Computed values

Calculations on Cu3AgCd2Si2S8 in C2 with OFR2 yield a theoretical band gap of 1.0 eV.

Calculations on Fe2Pd2Ni5 in C2/m (-1.5% biaxial strain in the (010) plane) with HSE06 yield a theoretical band gap of 0.0 eV.

With GGA-PBEsol, we obtain for LaAlS3 in R-3c (uniaxial strain ∥ [1-100]: -3%) an average volume per atom of 20 Å3/atom.

Calculations on AuAsS in Pca2_1 (+1.5% equibiaxial strain in (001)) with HSE06+D3 yield an average volume per atom of 22 Å3/atom.

With PBEsol+D3, we obtain for Ga3PAs2 in I-4m2 (remark: without LO-TO splitting) a top zone-centre optical mode of 356 cm⁻¹.

Calculations on PtHg7 in Fm-3m with GGA-PBEsol yield an average volume per atom of 21 Å3/atom.

With HSE06, we obtain for RbAg3I6 in Cmmm (under an applied pressure of 3 GPa) a theoretical band gap of 0.0 eV.

With LDA, we obtain for Sr2Se3 in P-1 (remark: doubtful) a mean electronic dielectric constant ε_∞ of 8.337 and a n_∞ (orientational average) of 2.887.